Calculated properties

Ga₄TeSe₃ (space group #10), 2D slab, layer count 2 by PBE+rVV10L => calculated band gap 1.20 eV
CoNiGe₂ (space group #26) by DFT-PBE => volume 13.5 Å³/atom
Ca2MgPtPd (space group Imm2), (100) surface, 4.3 Å film by DFT-PBE => work function 3.22 eV
MgCd₂Zn₃O₆ (space group #157) by r²SCAN+D4 => calculated smallest direct gap 1.135 eV